DFT results

vacancy-compensated Hf-doped zinc-blende Zn0.67Mg0.33O (Hf on 4.17% and vacancies on 4.17% of cation sites), zero stress, one Zn28Mg16Hf2O48 special quasirandom structure (SQS); DFT (LDA) (remark: the same calculation in HSE06 missed its lab check); calculated band gap (counting any defect levels) 1.24 eV
Sn at the Ir/TaN coincidence phase boundary, (111) plane of Ir against the Ta-terminated (0001) plane of WC-type TaN, one solute atom per 1.02 nm², with TaN strained 2.7% and 2.7% to fit a 16:13 surface-cell match at 13.9° rotation; DFT (PBEsol) (remark: not checked against measurements; an idealized interface, with no sites tried inside the TaN); segregation energy from a substitutional site in bulk Ir (negative if bound) (most stable site) -0.43 eV